crystal & space group & case & functional & remark & result \\
\hline
amorphous SiO2 of ordinary density, built by bond switching & - & reaction Si-O + H2 → Si-H + H-O of one molecule with one Si-O bond, at one 1.62 Å bond picked as typical, with the attacked Si bonded to 4 O, and the leaving O to 2 Si at an angle of 127° to the bond & r²SCAN+rVV10 & this method missed its lab check on reaction energies; the glass is a bond-switching model & reaction energy ΔE referenced to the isolated molecule and the bare glass, negative if favorable 1.71 eV \\
non-crystalline In–Ga–Zn oxide with [In]:[Ga]:[Zn] = 1:3:2 & - & In atom (neighbours O at 2.03, 2.07, 2.19, 2.22 and 2.27 Å; nearest metal Ga at 3.05 Å; 2.29 Å from the defect) at an O vacancy (charge +2; the missing O was bonded to 2 In, 1 Ga and 1 Zn; nearest metals Zn at 2.2 Å, In at 2.3 Å, In at 2.3 Å, Ga at 2.9 Å and Ga at 3.2 Å) & LAK ΔSCF on r²SCAN geometries & not checked against measurements; a learned potential made the glass; without the cell's charged background, about 0.2 eV higher per unit of positive charge & In 3d XPS binding energy shift vs. the mean over In atoms in the defect-free film 0.35 eV \\
reaction Al(N(CH3)2)3* → Al(N(CH3)2)2* + N(CH3)2* on Al-terminated θ-CuAl2(001) precovered with 6.6 I per nm² & - & surface cell area 1.83 nm² & RPBE//rev-vdW-DF2 & the surface itself rearranges; only an estimate, as no saddle converged; further bonds break past the saddle & saddle-point energy with respect to the gaseous reactant 4.76 eV \\
T-phase (P42/nmc) Hf$_{0.5}$Zr$_{0.5}$O$_2$ (100) film with 8 layers of metal ions and vacuum on both sides & - & hkl for a 3.6 × 3.6 × 5.2 Å cell, Hf/Zr planes alternating, +3 O (peroxide) per face per 37 Å² & r²SCAN+rVV10 & not checked against measurements; it may have no barrier to the lower form; only metastable & interlayer spacing between cation layers 1 and 2 (numbered from the surface with the higher vacuum level) 1.652 angstrom; interlayer spacing between cation layers 2 and 3 (numbered from the surface with the higher vacuum level) 1.885 angstrom; interlayer spacing between cation layers 3 and 4 (numbered from the surface with the higher vacuum level) 1.796 angstrom; interlayer spacing between cation layers 4 and 5 (numbered from the surface with the higher vacuum level) 1.768 angstrom; interlayer spacing between cation layers 5 and 6 (numbered from the surface with the higher vacuum level) 1.829 angstrom; interlayer spacing between cation layers 6 and 7 (numbered from the surface with the higher vacuum level) 1.811 angstrom \\
a bilayer of α-In2Se3-type Al2Te3 (fourfold side down) sliding from AbBcA BaAcB to AbBcA CbBaC stacking & - & sites lettered from the bottom, anions in capitals & optB86b-vdW & not checked against measurements & lattice parameter fixed to that of the isolated monolayer 4.090 angstrom \\
clean Cu(111) & - & C atom (bonded to 2 C, and to 3 Cu of the surface; one of 2 alike) of intact adsorbed 3-hexyne, areal coverage of 0.67 per square nanometer & PBEsol ΔSCF on r²SCAN+rVV10 geometries & its lab check passed, but had no case like this & C 1s binding energy (referenced to the Fermi level, calibrated to one measured line) 283.93 eV \\
non-crystalline In–Ga–Zn oxide with [In]:[Ga]:[Zn] = 1:3:6 & - & Ga atom (bonded to 4 O at 1.82 to 1.89 Å), sample 8, generated by quenching, no defect introduced & HSE06 on r²SCAN geometries & such values missed their lab check; a learned potential made the glass & C_Q (e²qQ/h) of ⁷¹Ga -9.8 MHz \\
WN & Pm-3m & K migration by the interstitial mechanism & r²SCAN & - & Bader charge on K in the most stable configuration 0.52 e; magnetic moment of the potassium atom in the minimum-energy configuration 0 μ_B; ground-state relaxation volume 11.0 Å³; shortest K-N distance in the lowest-energy state 2.24 angstrom \\
the reaction CHCHCCHCCH* → CHCCHCCHC* + H* on Rh(100) & - & - & RPBE//rev-vdW-DF2 & - & activation energy from the adsorbed reactant 0.72 eV \\
substitutional Cu on an Ga site near the amorphous SiO$_2$/amorphous InGaZnO$_4$ interface & - & 2.8 Å into the a-InGaZnO$_4$ from interface 1 & r²SCAN & one site in one model; a metastable level in HSE06; the glass itself may hold the carrier; includes a wider rearrangement of the stack & Fermi level above the amorphous InGaZnO$_4$ VBM at which charge states 0 and -1 have equal formation energy 0.61 eV \\
Si3N4 & - & recoiling N atom, β-Si3N4 structure, on a threefold axis, bonded to 3 Si, 182-atom cell at 0 K, kicked about 3° off [10-10], 6° from pointing at a bonded neighbour, on a line that passes 0.2 Å from the Si atom 1.7 Å ahead, one trajectory after a recoil of 46.9 eV & r²SCAN molecular dynamics & - & time to peak potential energy 67.4 fs; recoil atom displacement at peak potential energy 1.79 angstrom; d$_{min}$(N–N) reached in the cell 1.26 angstrom; d$_{min}$(N–Si) reached in the cell 1.00 angstrom; d$_{min}$(Si–Si) reached in the cell 1.96 angstrom \\
α-Al2O3 & R-3c & Mg on Al's site next to Y on Al's site, charge 0, spin 1/2, about C1 symmetry, nucleus: Al with 6 O at 1.80 to 1.99 Å, 1.97 Å from the atom with the most spin & HSE06 & - & net spin within the atom's Voronoi cell -0.008 electrons; s-projected spin magnetization within the atom's PAW sphere -0.002 electrons; N$_p$↑ − N$_p$↓ in the atom's PAW sphere -0.003 electrons; N$_d$↑ − N$_d$↓ in the atom's PAW sphere -0.002 electrons \\
interstitial H in amorphous In-Hf oxide (In:Hf = 5:1) & - & Fermi level at the conduction band minimum, against ½H2 & HISS & a learned potential made the glass; not checked against measurements & site-to-site variation (standard deviation) of ΔH$_f$ for the defect with charge +1 0.21 eV; standard deviation of the formation energy over sites in charge state -1 (only hydride configurations counted for charge -1) 0.32 eV \\
AlN & - & carbon substitutional on nitrogen complexed with a calcium substitutional on aluminum, charge +1, spin 1/2, about Cs symmetry, nucleus: N with 4 Al at 1.87 to 1.90 Å, 5.18 Å from the atom with the most spin & HSE06 & this charge is never the stable one & smallest-magnitude principal value of the ¹⁴N hyperfine tensor -2.34 MHz; intermediate-magnitude principal value of the ¹⁴N hyperfine tensor -2.36 MHz; A(¹⁴N) principal value (largest in magnitude) -9.83 MHz; core-polarization correction to the ¹⁴N Fermi-contact hyperfine coupling 2.54 MHz \\
amorphous In-Zn oxide (In:Zn = 1:1) & - & O atom (bonded to 1 In and 2 Zn; 3.12 Å from the defect) at an O vacancy holding one H (charge -1; as H on metal; the missing O was bonded to 1 In and 2 Zn; nearest metals Zn at 1.8 Å, In at 2.4 Å, Zn at 2.4 Å, In at 3.4 Å and Zn at 3.7 Å) & HSE06 on r²SCAN geometries & such values missed their lab check; a learned potential made the glass; it may ionize in a larger cell; metals trap two of the electrons, and in HSE06 such forms are almost never as stable as charge +1 & electric quadrupole coupling constant C_Q of the O-17 nucleus -3.55 MHz \\
RuTi & Pm$\bar{3}$m, No. 221 & niobium substitutional on ruthenium, element-rich limits at μ$_i$ = μ$_i$(pure element) or where a vacancy formation energy reaches zero, other compounds neglected & r²SCAN & not checked against measurements & solution energy of Nb under Ru-rich conditions, relative to bulk Nb 1.94 eV; solution energy of Nb under Ti-rich conditions, relative to bulk Nb 0.24 eV \\